slab of Si(111) whose top-layer atoms are each capped with one H, etch step (*Si)SiI3 + HCl(g) → *SiH + SiI3Cl(g) (HCl breaking the last Si-Si back bond), in-plane cell area of 1.15 nm² | r2SCAN+rVV10 | newly formed Si–H bond distance in the product state: 1.49 Å